Computed values

zinc-blende CSn (space group F-43m) by HSEsol => calculated largest gap near E_F 1.451 eV, calculated energy separation between the highest filled and lowest empty states 1.451 eV
Zr3Si3N8 (space group R3) by r2SCAN0 => calculated largest gap near E_F 4.662 eV, calculated energy separation between the highest filled and lowest empty states 4.662 eV
Mg3ZnTe4 (space group P-43m) by r2SCAN meta-GGA => calculated largest gap near E_F 2.413 eV, calculated energy separation between the highest filled and lowest empty states 2.413 eV
scandium indium aluminum nitride (ScInAlN3) (space group P3m1) by B3LYP => calculated largest gap near E_F 3.348 eV, calculated energy separation between the highest filled and lowest empty states 3.348 eV